{"compound": "Ru₃Ta₆Y", "space_group": "P4/mmm, #123", "method": "DFT (r2SCAN)", "magnetization M [Bohr magnetons per atom]": 0.00}